DFT results

## gallium interstitial close to the amorphous Al2O3/amorphous InGa3Zn2O8 interface, 5.2 Å into the amorphous Al2O3 from interface 2, bonded to 4 O at charge +3, bonded to 1 O at charge +1
hybrid DFT (HSE06) results
remark: one site in one model; one charge is only metastable; this method missed its lab check
Et − Ev (+3/+2), a-InGa3Zn2O8: 3.59 eV
depth of the (+3/+2) defect level below the conduction band edge of amorphous InGa3Zn2O8: -0.73 eV
Et − Ev (+3/+2), a-Al2O3: 3.30 eV
depth of the (+3/+2) defect level below the conduction band edge of amorphous Al2O3: 2.14 eV
Et − Ev (+3/+1), a-InGa3Zn2O8: 3.32 eV
depth of the (+3/+1) defect level below the conduction band edge of amorphous InGa3Zn2O8: -0.46 eV

## interstitial O near the interface of amorphous HfO2 on amorphous InGa3Zn2O8, 1.1 Å into the amorphous InGa3Zn2O8 from interface 1, bonded to 1 Hf + 1 O at charge +2, bonded to 1 Ga + 1 Hf + 1 In at charge -2
hybrid DFT (HSE06) results
remark: one site in one model; this method missed its lab check
Et − Ev (+2/+1), a-InGa3Zn2O8: 1.35 eV
depth of the (+2/+1) defect level below the conduction band edge of amorphous InGa3Zn2O8: 1.51 eV
Et − Ev (+2/+1), a-HfO2: 0.82 eV
depth of the (+2/+1) defect level below the conduction band edge of amorphous HfO2: 4.73 eV
Et − Ev (+1/0), a-InGa3Zn2O8: 1.41 eV
depth of the (+1/0) defect level below the conduction band edge of amorphous InGa3Zn2O8: 1.45 eV